Within r2SCAN+rVV10, cubic perovskite CsSnI₃ is found to have a calculated density of 4.51 g/cm³, a signed distance to the hull of all other phases (positive above) of 27 meV per atom and an E_coh of 2.76 eV per atom.

Within DFT-HSE06, Bi₂TaO₄(AsO₄) (space group I-4, #82) is found to have a calculated direct band gap of 4.75 eV.

Ba₂Nb₅O₉ (space group P4/mmm, #123) was studied in anisotropic Eliashberg theory in r2SCAN, where its r2SCAN superconducting critical temperature from the anisotropic Eliashberg equations equals 1.7 K.

KTlZr₂Te₄ (space group R-3m, #166) was studied in DFT-r2SCAN, where its calculated density equals 6.16 g/cm³, its E_coh equals 3.89 eV per atom and its electronic density of states at the Fermi level N(EF) equals 0.436 per eV per atom.

Hg₂Sn₃S₈ (space group R-3m, #166) was studied in derived from perturbation theory for the dielectric response (r2SCAN), where its greatest of the three principal refractive indices equals 2.94 and its mean Born effective charge Z* of tin equals 4.03 e.

LiVSe₂ (space group P6₃/mmc, #194) was studied in DFT-r2SCAN, where its calculated direct band gap equals 0.36 eV.

Within DFT-PBEsol, LiMgGe (space group F-43m, #216) (wavelength: 300, thickness: 10) is found to have an a* of 33, a CIE b* of -25, a C* of 41, a solar absorption efficiency of a flat surface of 43 %, a luminous transmittance in daylight (10 nm film) of 81 % and a width of the photon-energy interval showing hyperbolic behaviour of 0.00 eV.

Cd2GeSiAs4 (space group I-4) (temperature: 300, grain: 50) was studied in Boltzmann equation in PET-MAD (on a structure that the potential relaxed and DFT didn't), where its thermal-conductivity-weighted median phonon mean free path at 300 K from the BTE with a machine-learning interatomic potential equals 230.5 nm and its orientationally averaged lattice thermal conductivity κ_lat with grain-boundary scattering (d = 50 nm, T = 300 K, ML potential, BTE) equals 2.4 W/(m·K).

Te (space group Pm-3m, #221) was studied in r2SCAN+rVV10, where its formation energy equals 0.07 eV per atom. In experiments on Te (amorphous), the formation enthalpy is 2.7 kcal/mol, or 0.117 eV/atom (298 K, relative to crystalline Te).

CaHSeI (space group Ima2, #46) was studied in r2SCAN+rVV10, where its calculated band gap equals 3.41 eV.

Cs₂CdO₂ (space group I4/mmm, #139) was studied in DFT-r2SCAN, where its calculated density equals 4.81 g/cm³, its signed distance to the hull of all other phases (positive above) equals 39 meV per atom and its E_coh equals 2.82 eV per atom.

NaLiRe₂N₄ (space group P-3m1, #164) was studied in DFT-r2SCAN, where its calculated direct band gap equals 2.30 eV.

NaCdSb (space group Pnma, #62) was studied in DFT-r2SCAN, where its mean atomic volume equals 26.9 Å³ per atom.

NaBaBi (space group P-62m, #189) was studied in r2SCAN+rVV10, at 0 K, by one route, where its spontaneous polarization equals 0.0 μC cm⁻².

FePS (space group P21/c) was studied in DFT-r2SCAN, where its calculated band gap equals 0.49 eV. In experiments on it, the band gap is 0.25 eV (arsenopyrite type, ceramic, thermal gap, from data above 500 K, resistivity versus temperature).

Within DFT-HSE06, Bi₆MoO₁₂ (space group R-3, #148) is found to have a calculated band gap of 2.70 eV.

AgSnP₂Se₆ (space group C2, #5) was studied in r2SCAN+rVV10, where its net magnetic moment μ equals 0.00 μB/atom.

Pd3TlInSe2 (space group R-3m) was studied in DFT-r2SCAN, where its formation energy equals -0.45 eV per atom.

BaInPF (space group R-3m, #166) was studied in r2SCAN, from the elastic constants, where its longitudinal sound velocity vl (polycrystalline average) equals 4.38 km s⁻¹, its S-wave velocity VS of the polycrystalline aggregate equals 2.48 km s⁻¹ and its Debye temperature (TD) derived from the elastic tensor equals 279 K.

Mg3Pd2AgIn3 (space group P-62m) was studied in DFT-PBE, where its net magnetic moment μ equals 0.00 μB/atom.

Within DFT-HSE06, BaCu₄Se₃ (space group Cmcm, #63) is found to have a calculated direct band gap of 1.60 eV.

alpha-GaGeTe was studied in r2SCAN+D4, where its calculated density equals 5.37 g/cm³ and its signed distance to the hull of all other phases (positive above) equals -3 meV per atom. Experiment gives it a density of 5.3 g/cm³ (rhombohedral, directly measured, below X-ray density).

Within DFT-HSE06, Lu(H₂PO₂)₃ (space group R-3, #148) is found to have a calculated direct band gap of 7.50 eV.

ThIn (space group Pbcm, #57) was studied in DFT-r2SCAN, where its calculated density equals 10.05 g/cm³, its signed distance to the hull of all other phases (positive above) equals 61 meV per atom, its E_coh equals 4.53 eV per atom and its electronic density of states at the Fermi level N(EF) equals 1.06 per eV per atom.